{"compound": "3C-carborundum", "space_group": "#216", "system": "Pb_C defect, neutral charge state", "method": "PBEsol (partly with r2SCAN force constants) + T-matrix and Boltzmann transport", "remark": "the same calculation in r2SCAN missed its lab check", "kL (300 K, defect conc. 1e17 cm⁻³) [W/mK]": 479, "lattice thermal conductivity κL (300 K, 1e18 defects/cm³) [W/mK]": 456, "κph (T = 300 K, n_def = 1 × 10¹⁹ cm⁻³) [W/mK]": 347, "lattice thermal conductivity at 300 K for a defect concentration of 1 × 10²⁰ cm⁻³ [W/mK]": 141}